- Zn2BiSbO6 [R-3]: SCAN+rVV10 effective mass of electrons 0.34 m_e
- In2PBi [R3m], on the lattice of In2PSb: DFT (PBEsol) (remark: without LO-TO splitting) highest phonon wavenumber at q = 0 (without LO–TO splitting) 316 1/cm
- tetragonal In3Ga2Al2Sb7 [I-4m2, no. 119]: r2SCAN meta-GGA effective mass of electrons 0.04 m_e
- trigonal Ti2SnS6 [P-3m1, no. 164]: DFT-LDA theoretical band gap Eg 0.18 eV
- tetragonal RbNaMg2P2 [P4mm, no. 99]: r2SCAN meta-GGA (remark: doubtful) hole effective mass mh* harmonically averaged over directions 0.759 m_e
- triclinic BaCaGe4Se10 [P1, no. 1]: r2SCAN meta-GGA mass per unit volume 4.649 g/cm³, ⟨dNN⟩ 2.461 angstrom, unit cell dimension a 7.453 angstrom, unit cell dimension b 7.473 angstrom, unit-cell edge length c 8.969 angstrom, average distance from the Se site to the atoms in its nearest-neighbour shell 2.519 angstrom
- trigonal ordered Si0.5Ge0.25Sn0.25 [P3m1, no. 156]: GFN1-xTB (tight binding) atomic volume 24.5 Å³ per atom
- Heusler alloy TiRu2Ge: PET-OMAD-S (machine-learned potential) atomic volume 13.5 Å³ per atom
- cubic Hf2WPt [Fm-3m, no. 225]: rMS-RPBEl theoretical band gap Eg 0.00 eV
- rhombohedral ZnAlAsSe [R3m, no. 160]: vdW-DF3-opt2 atomic volume 23.0 Å³ per atom
- chalcopyrite MgGeP2: r2SCAN meta-GGA frequency of the lowest Γ-point optical mode (negative values denote imaginary frequencies) 114.8 1/cm
- paramontroseite VO2 [Pnma, no. 62], +3.6% shear, axes [001] and [100]: HISS (remark: doubtful) theoretical band gap Eg 2.35 eV; vs measured: unstrained VO2 (P21/c): optical gap 0.6 eV (threshold of d-d transitions, optical absorption)